Computed values

With PBE+D3(BJ), we obtain for a sheet of VSe2 (P-3m1) (1 layer) (remark: not the ground state) an average nearest-neighbor distance ⟨dNN⟩ of 2.480 angstrom, a geometric thickness (center to center of the outermost atoms) of 3.186 angstrom and a cell length a of 3.292 angstrom.

With DFT (PBEsol), we obtain for the (100) surface plane of HfSiS (P4/nmm) (3.5 Å film) an average nearest-neighbor distance ⟨dNN⟩ of 2.421 angstrom, a film thickness (nucleus to nucleus) of 3.052 angstrom and a shortest nearest-neighbor distance of 2.305 angstrom.

Calculations on the (100) surface plane of ordered Ga0.8Al0.2N (I-4) (14.1 Å film) with DFT (PBEsol) yield an average nearest-neighbor distance ⟨dNN⟩ of 1.892 angstrom, a film thickness (nucleus to nucleus) of 13.59 angstrom and a shortest nearest-neighbor distance of 1.802 angstrom.

Calculations on the (010) surface plane of Ga3As2Sb (Imm2) (6.3 Å film) with DFT (PBE) yield an average nearest-neighbor distance ⟨dNN⟩ of 2.531 angstrom, a film thickness (nucleus to nucleus) of 4.639 angstrom and a shortest nearest-neighbor distance of 2.496 angstrom.

With DFT (PBEsol), we obtain for the (010) surface of FeB-type HfSi (Pnma) (3.8 Å film) an average nearest-neighbor distance ⟨dNN⟩ of 2.568 angstrom, a film thickness (nucleus to nucleus) of 2.154 angstrom and a shortest nearest-neighbor distance of 2.444 angstrom.

Calculations on the (101) surface of Hf2Si (I4/mcm) (14.0 Å film) with DFT-LDA yield an average nearest-neighbor distance ⟨dNN⟩ of 2.673 angstrom, a film thickness (nucleus to nucleus) of 12.47 angstrom and a shortest nearest-neighbor distance of 2.562 angstrom.

With DFT (PBE), we obtain for the (0001) surface plane of C40 TaSi2 (P6_422) (6.6 Å film) an average nearest-neighbor distance ⟨dNN⟩ of 2.607 angstrom, a film thickness (nucleus to nucleus) of 4.548 angstrom and a shortest nearest-neighbor distance of 2.557 angstrom.

With rev-vdW-DF2, we obtain for a sheet of MnFeSe2 (P-4m2) (2 layers) an average nearest-neighbor distance ⟨dNN⟩ of 2.356 angstrom, a geometric thickness (center to center of the outermost atoms) of 8.806 angstrom and a mean layer spacing of 5.719 angstrom.